compound & symmetry & case & method & remark & result & measured \\
\hline
Ga$_3$ZnTi$_5$ & P6$_3$/mcm & - & DFT (r2SCAN) & - & ΔE$_f$ -0.5 eV atom⁻¹ & - \\
Ga$_3$K$_2$ & I4/mmm & - & hybrid DFT (HSE06) & - & calculated E$_g$ 0.7 eV & - \\
Rb2Pt(CN)4 & Imma & - & the study of doping limits (r²SCAN+rVV10, against HSE06's band edges) & - & p-type doping limit relative to the valence band maximum 2.92 eV & - \\
Ir$_4$Cu$_3$CaO$_{12}$ & Im-3 & compare: mixture & DFT (LDA) & - & V$_0$ (LDA) 9.95 Å^3/atom; E$_{form}$ calculated within the LDA -1.222 eV atom⁻¹; maximum local magnetic moment (LDA) 0.00 μB & - \\
GaHg$_2$AgS$_4$ & I-4 & - & DD-r²SCANH with spin-orbit coupling & - & calculated E$_g$ 1.1 eV & - \\
alpha-Li$_2$O & - & - & hybrid DFT (HSE06) & - & calculated E$_g$ 6.7 eV & band gap 8.0 eV (single crystal) \\
Zn$_5$AuSc$_6$ & Cmmm & - & DFT (r2SCAN) & - & cell volume per atom 19 Å^3/atom & - \\
Al$_2$Cu$_2$Se$_3$S & C2 & - & DFT (r2SCAN) & no self-trapped carrier was found & energy gain upon hole self-trapping 0.00 eV & - \\
InAu$_5$Pr$_3$ & Pmn2$_1$ & slab: large & RPBE & - & hydrogen adsorption energy calculated with the RPBE functional -0.19 eV & - \\
luzonite Ga3AlAs4 & P-43m & - & DFT (r2SCAN) & - & ΔE$_f$ -0.5 eV atom⁻¹ & - \\
hexagonal Li$_2$O$_2$ & P6$_3$/mmc & - & r²SCAN+rVV10 & - & volumetric mass density 2.42 g/cm^3; energy above the lowest-energy combination of other phases -45 meV atom⁻¹; cohesive energy of the solid 3.80 eV atom⁻¹ & density 2.297 g/cm³ \\
YAg2 & I4/mmm & - & DFT (r2SCAN) & - & volumetric mass density 7.94 g/cm^3; energy above the lowest-energy combination of other phases -33 meV atom⁻¹; cohesive energy of the solid 3.60 eV atom⁻¹; N(E$_F$) 0.38 per eV per atom & - \\
Zr$_3$YN$_4$ & C2/m & - & DFT (r2SCAN) & - & compression modulus 237 GPa & - \\
Sn$_7$Be$_8$TiAs$_{12}$P$_4$ & P1 & - & r²SCANh & - & cell volume per atom 21 Å^3/atom & - \\
A15 IrV$_3$(210) surface & - & - & r²SCAN+rVV10 & - & E$_{vac}$ − E$_F$ 4.5 eV & - \\
VAgP$_2$Se$_6$ & P1 & - & r²SCAN+rVV10 & with a line 95% as strong at 419 cm⁻¹ & ν of the most intense IR absorption 440 cm^-1 & - \\
V$_4$AgO$_{10}$ & Cm & - & DFT (r2SCAN) & the magnetic order is undecided & magnetic moment 0.1 μ_B/atom & - \\
Nb$_3$Ca$_2$O$_8$ & C2/m & - & DFT (r2SCAN) & - & elongation of the equilibrium crystal shape 1.17; flatness of the equilibrium crystal habit 1.25; percentage of total facet area from the dominant form in the equilibrium morphology 40 %; weighted surface energy of the Wulff shape 0.81 J/m²; formation energy ΔE$_f$ for a 5 nm crystallite -2.887 eV atom⁻¹; sphericity Ψ of the equilibrium particle shape 0.916 & - \\
Co$_3$Fe$_2$ & I4/mmm & - & DFT (r2SCAN) & - & largest local moment 3.03 μB; magnetization 2.34 T; unsigned degree of spin polarisation at E$_F$ 38 %; magnetic energy difference ΔE = E$_{other}$ − E$_{FM}$ (lowest-energy other order) 137 meV per magnetic atom & - \\
FeLi$_3$O$_3$ & Pnma & - & r²SCAN+U & - & modulus of elasticity in shear 46 GPa; tensile modulus 116 GPa & - \\
Nb$_3$B$_2$ & P4/mbm & element: Nb & r²SCAN, harmonic & - & single-axis r.m.s. atomic displacement √⟨u²⟩ of Nb at T = 298 K (r2SCAN meta-GGA) 0.046 Å & - \\
GdHg & Pm-3m & - & DFT (r2SCAN) & - & magnetic moment 3.9 μ_B/atom & - \\
Ta$_2$Mg$_2$O$_7$ & P2$_1$/c & - & hybrid DFT (HSE06) & - & calculated E$_g$ 6.0 eV & - \\
La3Mo4O16F & P-1 & - & DFT (r2SCAN) & - & cell volume per atom 16 Å^3/atom & - \\